With r²SCAN, we obtain for the Si adatom on Si-terminated C49 TiSi2(021) (ideal cut) (remark: not checked against measurements; another, rearranged cut of this plane is lower; this ideal face wouldn't be stable in equilibrium) an E_form^eff (T = 300 °C, vs. bulk crystal at exact stoichiometry) of -0.21 eV.
Calculations on one H sitting in an O vacancy of amorphous In-W oxide having In:W = 14:1 (charge +1, with H bonded to In at 1.98 Å, In at 2.08 Å, In at 2.15 Å, and 2.54 Å from the nearest O) with r²SCAN (remark: a learned potential made the glass; this method's wavenumbers just missed their lab check) yield a top harmonic frequency among the H vibrations of 1237 1/cm and a Bader charge of the hydrogen atom of -0.50 e.
Calculations on N in an interstitial position in InGaZnO4 in P2/m, #10 (with its cations ordered, net spin 1 μB at charge +2 and 2 μB at charge +1, in a metastable form at charge +2) with r²SCAN (remark: one charge is never the lowest (negative U); one charge would lose its carrier to a band; such energies were too low in their lab check) yield a vertical PL energy, conduction band electron captured by the defect at q = +2 of 0.13 eV and a vertical hole photoionization energy of the defect in charge state +2 of 1.66 eV.
Calculations on Ir_3/β-Mo2N(001) (bare surface) (unreacted with the surface) with RPBE (remark: the same calculation in r2SCAN+rVV10 missed its lab check; rests on an intact structure that is metastable against reacting with the surface) yield an energy of the heaped or upright form less the flat-lying form of -0.41 eV.
With PBE0-D3(BJ), we obtain for the gas-phase reaction YCp2(tBu) → YCp2 + tBu an Y-C bond distance to the departing ligand in the reactant complex of 2.396 angstrom, a total Wiberg-Mayer bond order to the leaving ligand of 0.64, a reciprocal of the compliance constant of the bond that breaks of 134 N/m, a Σq_Bader over the atoms of the leaving ligand, reactant state of -0.64 e and an electronic bond dissociation energy without fragment relaxation of 275 kJ mol⁻¹.
Calculations on B on S's site in free-standing monolayer 1T-HfS2 with r2SCAN+rVV10 (remark: a further charge may be stable) yield a ground-state charge for electron chemical potential at midgap of 1 e.
With RPBE ΔSCF on r2SCAN+rVV10 geometries, we obtain for a C atom (bonded to 2 H, O and C) of intact adsorbed SiMe3(OEt) on bare Ru(0001) (coverage 0.99 per nm²) (remark: its lab check passed, but had no case like this; at best metastable, as a reacted form is lower) a C 1s core-electron binding energy (CEBE) from EF on a scale anchored to one measured line of 286.22 eV.
Calculations on gaseous GaH2(NEt2) (name: (diethylamido)dihydridogallium) with PBE0-D3(BJ)//ωB97X-D3(BJ) (remark: not checked against measurements) yield a first adiabatic ionization energy of 7.57 eV.
With r2SCAN-D4//ωB97X-D3(BJ), we obtain for the gas-phase dissociation Se(OMe) → Se + OCH3 (remark: not checked against measurements) a D_0 of 2.33 eV.
With harmonic transition-state theory on optB88-vdW//rev-vdW-DF2, we obtain for the reaction HBr* + O* → OH* + Br* on Si-terminated Mo3Si(110) (remark: the same calculation in rev-vdW-DF2 missed its lab check on barriers; no saddle was found on the path) a log10 of the reverse rate constant in s⁻¹ at 300 °C, per site at unit coverages of 4.6.
With rev-vdW-DF2, we obtain for the reaction Ru(tmm)(CO)3* → Ru(tmm)(CO)2* + CO* on Ru/Si-terminated CsCl-type RuSi(110) (tmm: trimethylenemethane) (remark: this method missed its lab check; the saddle is mainly another motion than the bond's breaking) an Ea from the adsorbed reactant of 0.79 eV and an apparent activation barrier, referenced to the gas-phase reactant of 0.32 eV.
Calculations on an O atom (bonded to 2 In and 1 Ga; 2.81 Å from the defect) at an O vacancy (charge +2; the missing O was bonded to 1 In and 3 Ga; nearest metals In at 2.0 Å, Ga at 2.3 Å, Ga at 2.5 Å, Ga at 2.6 Å and Ga at 2.9 Å) in amorphous indium gallium oxide with an atomic In:Ga ratio of 1:1 with r²SCAN (remark: such values missed their lab check; a learned potential made the glass) yield a ¹⁷O quadrupole coupling constant (C_Q) of 6.04 MHz and an EFG asymmetry parameter η of 0.11.